First-principles data

N on O's site in monoclinic HfO2 (P21/c) (on the O site with 3 Hf neighbours at a mean 2.08 Å, net spin 1 μB at charge +2 and 0 μB at charge +1, in a metastable form at charge +1) was studied in HSE06 (remark: it has rearranged away from the named sites; one charge is never the lowest (negative U); such values missed their lab check), where its 0 K emission peak width (FWHM) for capture of a CBM electron by the +2 charge state equals 0.45 eV.